Computed values

Formula	Space group	System	Functional	Result
(010) HfTi2CrC4 surface	C2/m, #12	film 4.6 angstroms in thickness	DFT-r2SCAN	density of states within about 0.2 eV of the Fermi level 0.383 states/eV per atom; spin polarisation near the Fermi level 26.43 %; largest spin moment on one atom 1.765 μB
HfCo5	F-43m	Rh substituting for Co (16-fold site), 1 in 20	MGGAC	density of states within about 0.4 eV of the Fermi level 0.894 states/eV per atom; spin polarisation near the Fermi level -56.83 %; net spin moment of the cell 29.75 μB; largest spin moment on one atom 1.886 μB